First-principles data

Calculations on NaTaO3(010) covered by Ag(001) with r2SCAN+rVV10 with HSE06 band edges yield an electron barrier of 0.40 eV.

With r2SCAN+rVV10 with HSE06 band edges, we obtain for cubic IrSb3(110) with a cubic LaSn3(110) overlayer (remark: this method failed a lab check: a barrier's change between two metals on one substrate) an electron barrier of 0.80 eV and a hole barrier of -0.10 eV.

Calculations on cubic PbSe(100) with a hexagonal Ti2InN(0001) overlayer with r2SCAN+rVV10 with HSE06 band edges (remark: this method failed a lab check: a barrier's change between two metals on one substrate) yield an electron barrier of 0.04 eV and a hole barrier of 0.12 eV.

With r2SCAN+rVV10 with HSE06 band edges, we obtain for cubic Bi4Ge3O12(110) with a tetragonal TaAs(103) overlayer (remark: this method failed a lab check: a barrier's change between two metals on one substrate) an electron barrier of 1.59 eV.